formula; space group; method; remark; mixing energy relative to Li2Ba2ZrS5 and Li2Ba2ZrSe5 in the C2/m structure [meV per atom]
Li2Ba2ZrSe3S2; #12; BEEF-vdW; doubtful: the cell and its end members may not have kept one structure; 17.44